Calculated properties

## hexagonal ZrTe (space group P-6m2, hexagonal)
r2SCAN meta-GGA results
net magnetization: 0.00 μB per atom

## tetragonal Hf5Si3 (space group I4/mcm, tetragonal)
GGA-PBEsol results
net magnetization: 0.00 μB per atom

## tetragonal XeF2 (space group I4/mmm, tetragonal)
r2SCAN+rVV10 results
net magnetization: 0.00 μB per atom

## tetragonal CoZnIn2 (space group P42/mnm, tetragonal)
r2SCAN meta-GGA results
net magnetization: 0.00 μB per atom

## tetragonal TlCuCd2Sb2Se6 (space group I-42m, tetragonal)
r2SCAN meta-GGA results
net magnetization: 0.00 μB per atom

## trigonal Sc2Ge2Se5 (space group P-3m1, trigonal)
r2SCAN+rVV10 results
net magnetization: 0.00 μB per atom

## monoclinic (O2)SbF6 (space group C2/m, monoclinic)
r2SCAN+rVV10 results
remark: the magnetic order is undecided
net magnetization: 0.11 μB per atom

## trigonal B3AsSe2 (space group P-3m1, trigonal)
r2SCAN+rVV10 results
net magnetization: 0.00 μB per atom

## rhombohedral NaYMgTeSe2 (space group R3m, rhombohedral)
r2SCAN meta-GGA results
net magnetization: 0.00 μB per atom

## monoclinic Rb2Hf3O6(O2) (space group P21/m, monoclinic)
HSE06 hybrid DFT results
net magnetization: 0.00 μB per atom

## Ba6PtGeBi (space group P-6)
r2SCAN meta-GGA results
net magnetization: 0.00 μB per atom

## Li8Ag4BiSb3 (space group P-43m)
r2SCAN+rVV10 results
net magnetization: 0.00 μB per atom

## Zr3Be4Se (space group P-6m2)
r2SCAN meta-GGA results
net magnetization: 0.00 μB per atom

## β′-LiNiPO4
r2SCAN+U results
net magnetization: 0.00 μB per atom

## monoclinic Pb2BiSn2PTe4 (space group Cm, monoclinic)
r2SCAN meta-GGA results
net magnetization: 0.00 μB per atom

## rhombohedral Na11LiAl4F24 (space group R-3, rhombohedral)
r2SCAN meta-GGA results
net magnetization: 0.00 μB per atom

## Sc3B4S (space group R-3m)
r2SCAN meta-GGA results
net magnetization: 0.00 μB per atom

## trigonal Pb2BiMgTiNbO9 (space group P3c1, trigonal)
HSE06 hybrid DFT results
net magnetization: 0.00 μB per atom

## KTlIn2Se4 (space group I422)
r2SCAN+rVV10 results
net magnetization: 0.00 μB per atom

## trigonal Hf2ZrC3 (space group P-3m1, trigonal)
r2SCAN meta-GGA results
net magnetization: 0.00 μB per atom

## tetragonal Hf2FeNiAs2 (space group I-42d, tetragonal)
r2SCAN meta-GGA results
net magnetization: 0.00 μB per atom

## tetragonal NdDyBiO4Br (space group P4mm, tetragonal)
r2SCAN meta-GGA results
remark: 4f moments left out
net magnetization: 0.00 μB per atom

## trigonal Bi2SbS3 (space group P-3m1, trigonal)
vdW-DF-cx results
net magnetization: 0.00 μB per atom

## rhombohedral Pt4Te3Se (space group R3m, rhombohedral)
r2SCAN+D4 results
net magnetization: 0.00 μB per atom